Simulation summary

According to ωB97X-D3(BJ), gaseous FeF(CO)2⁻ (triplet, anion of: dicarbonylfluoroiron) has an interatomic distance d(Fe-F) of 1.869 Å, a center–ligand internuclear distance R(Fe–C) of 1.808 Å, a θ(C–Fe–C) of 92 ° and a C–Fe–F interatomic angle of 134 °.